Computed values

According to PBEsol, CuF (P63/mmc) has a Fermi velocity averaged over the Fermi surface of 1.526 10⁵ m/s.